Computed values

We ran transition-state theory on RPBE//r²SCAN+rVV10 on the reaction SiH3CH3(g) → SiH2CH3* + H* (dissociative adsorption) at two top atoms that face each other across a trough (bare Si and bare Si) on H/Si(110) surface, H-covered everywhere but the reaction site (1.25 nm² surface cell) (remark: r2SCAN+rVV10 missed its lab check on barriers) and found that its log10 of the rate of crossing the barrier in s⁻¹ (from the gas at 1 Torr, per free site, 400 °C) is -0.8, its log10 of the rate of crossing the barrier in s⁻¹ (from the gas at 1 Torr, per free site, 600 °C) is -0.2, its log10 of the rate of crossing the barrier in s⁻¹ (from the gas at 1 Torr, per free site, 800 °C) is 0.2 and its log10 of the rate of crossing the barrier in s⁻¹ (from the gas at 1 Torr, per free site, 1000 °C) is 0.6. When the reaction O-VO(OiPr)2* + H2O → O-VO(OH)(OiPr)* + iPrOH (co-reactant's ligand exchange; following O-H* + VO(OiPr)3 → O-VO(OiPr)2* + iPrOH; the grafted V is bonded to one O of the surface) on low-cristobalite SiO2(101) with 4.9 single silanol groups per square nanometre (1.63 nm² surface cell) is calculated with transition-state theory on ωB97M-V//r²SCAN+rVV10 (remark: r2SCAN+rVV10 missed its lab check on barriers; the products lie above the transition state; the reference surface relaxed to a lower form), the log10 of the rate of crossing the barrier in s⁻¹ (from the gas at 1 Torr, per free site, 100 °C) is -0.6, the log10 of the rate of crossing the barrier in s⁻¹ (from the gas at 1 Torr, per free site, 200 °C) is -0.3, the log10 of the rate of crossing the barrier in s⁻¹ (from the gas at 1 Torr, per free site, 300 °C) is -0.2, the log10 of the rate of crossing the barrier in s⁻¹ (from the gas at 1 Torr, per free site, 400 °C) is 0.0, the log10 of the rate constant of crossing the barrier in s⁻¹ (from the adsorbed state, 100 °C) is 2.1 and the log10 of the rate constant of crossing the barrier in s⁻¹ (from the adsorbed state, 200 °C) is 4.1. When the etch step (*Ge)2(*GeH)Ge(SH) + HCl(g) → (*Ge)2(*GeH)GeCl + H2S(g) (HCl replacing SH) on (100)-oriented germanium (2×1 surface, 1 SH + 1 H on each dimer, all SH on one side of the dimer row) (at the Ge initially bonded to S at 2.27 Å and to Ge at 2.45, 2.46 and 2.51 Å, breaking its 2.27 Å bond, 1.28 nm² cell) is calculated with transition-state theory on RPBE//r²SCAN+rVV10 (remark: r2SCAN+rVV10 missed its lab check on barriers), the log10 of the rate of crossing the barrier in s⁻¹ (from the gas at 1 Torr, per free site, 25 °C) is -14.4, the log10 of the rate of crossing the barrier in s⁻¹ (from the gas at 1 Torr, per free site, 250 °C) is -7.2 and the log10 of the rate of crossing the barrier in s⁻¹ (from the gas at 1 Torr, per free site, 600 °C) is -3.3. We ran transition-state theory on HSE06-D3(BJ)//r²SCAN+rVV10 on the etch step (*N)2(*NH)Si(OH) + H2O(g) → (*N)(*NH)Si(OH)2 + *NH (H2O breaking the Si-N back bond (to *N), with a neighbouring group of the surface as the proton's relay) on a-Si3N4 surface at coverages of 4.3 nm⁻² for NH2 and 4.3 nm⁻² for NH (at the Si atom initially bonded to one O (1.64 Å) and three N (1.71, 1.79, 1.86 Å), 1.86 Å bond cleaved, 1.16 nm² surface cell) (remark: r2SCAN+rVV10 missed its lab check on barriers; a higher saddle may lie on the way; a lower path may exist; its edge-sharing tetrahedra may be unusually reactive; one patch of a glass that a learned potential made; one site of one small amorphous model; the surface is metastable, as it has a lower form) and found that its log10 of the rate of crossing the barrier in s⁻¹ (from the gas at 1 Torr, per free site, 250 °C) is -9.0, its log10 of the rate of crossing the barrier in s⁻¹ (from the gas at 1 Torr, per free site, 600 °C) is -4.8, its log10 of the rate constant of crossing the barrier in s⁻¹ (from the adsorbed state, 25 °C) is -16.9, its log10 of the rate constant of crossing the barrier in s⁻¹ (from the adsorbed state, 250 °C) is -4.8 and its log10 of the rate constant of crossing the barrier in s⁻¹ (from the adsorbed state, 600 °C) is 1.7.